Calculated properties

splitting of adsorbed SiCl<sub>3</sub>N(CH<sub>3</sub>)<sub>2</sub> into adsorbed SiCl<sub>2</sub>N(CH<sub>3</sub>)<sub>2</sub> and one chlorine adatom on the silicon-terminated (210) face of TiSi (axis lengths b < c < a) / RPBE//rev-vdW-DF2 (remark: the reactant is unbound in this method, so this means little) / intrinsic activation energy of the surface step, from the adsorbed reactant 0.64 eV
decomposition of the BH adsorbate to B and H adatoms on nickel (111) / rev-vdW-DF2 (remark: this method missed its lab check) / intrinsic activation energy of the surface step, from the adsorbed reactant 0.80 eV
CH<sub>3</sub>CH<sub>2</sub>O* dissociation to CH<sub>3</sub>CHO* + H* at the (0001) surface of cobalt / optB88-vdW//rev-vdW-DF2 (remark: the same calculation in rev-vdW-DF2 missed its lab check) / intrinsic activation energy of the surface step, from the adsorbed reactant 0.95 eV
splitting of chemisorbed CHCC into adsorbed CCC and a hydrogen adatom on Al-terminated θ-CuAl<sub>2</sub>(001) / r²SCAN+rVV10//rev-vdW-DF2 (remark: the same calculation in rev-vdW-DF2 missed its lab check; the surface itself rearranges) / intrinsic activation energy of the surface step, from the adsorbed reactant 2.03 eV
the reaction H2O* → OH* + H* on Mo(110) precovered with 15.2 O per nm², 1.12 nm² cell / rev-vdW-DF2 (remark: this method missed its lab check on clean surfaces' barriers; the surface itself rearranges; the barrier may be too high, as the path starts above the reactants' lowest state; the layer rearranges into a higher form than its reference, and a lower one may exist) / intrinsic activation energy of the surface step, from the adsorbed reactant 4.06 eV / E<sub>TS</sub> − E(separately adsorbed products) 3.14 eV
the reaction Ru(CH3C(CH)CHC(CH2)CH3)* → Ru* + CH3C(CH)CHC(CH2)CH3* on Ru(0001) / r²SCAN+rVV10//rev-vdW-DF2 (remark: the same calculation in rev-vdW-DF2 missed its lab check) / intrinsic activation energy of the surface step, from the adsorbed reactant 0.53 eV
CH<sub>2</sub>CH(C)O* dissociation to CHCH(C)O* + H* at the (211) surface of rhodium / r²SCAN+rVV10//rev-vdW-DF2 (remark: the same calculation in rev-vdW-DF2 missed its lab check; the slab's lower magnetic state isn't used) / intrinsic activation energy of the surface step, from the adsorbed reactant 0.96 eV
reaction chain-C6* → CCCC* + C2* on Si-terminated MnP-type RhSi(011) (axes b < a < c), chain-C6: a chain of bare carbon atoms / rev-vdW-DF2 (remark: this method missed its lab check) / intrinsic activation energy of the surface step, from the adsorbed reactant 1.71 eV